Q: What does HSE06 give for H interstitial defect in amorphous InGaZnO$_4$ (simulation cell of 168 atoms, sample ID 7) (remark: a learned potential made the glass; not checked against measurements; the RPA puts such levels lower in energy)?
A: The (+1/-1) CTL below the CBM (minimum-energy site for each charge, hydridic H only at -1) is -0.85 eV and the (+1/-1) charge transition level below the conduction band minimum, between the most stable site of each charge state is -0.50 eV.